Calculated properties

We ran r2SCAN meta-GGA on a complex of a N monovacancy and F incorporated on the O sublattice (V(N)–F(O)) in sinoite (disilicon dinitride oxide) (remark: F_O–v_N(0) can rearrange into a lower defect; F_O–v_N can rearrange into a lower defect; v_N can rearrange into a lower defect) and found that its binding energy E_b (energy released on pairing) for (F(O)-V(N))^0 formed from F(O)^+1 + V(N)^-1 is 1.93 eV.

When Sr on Hf's site next to Ta on Hf's site in HfZrO4 (space group Pc) (an ordered alloy) is calculated with HSE06 hybrid DFT (remark: the host may rearrange around Sr_Hf–Ta_Hf(+2); the host may rearrange around Sr_Hf(+2)), the binding energy E_b (energy released on pairing) for Fermi level at the host's own trapped hole's level is -0.12 eV.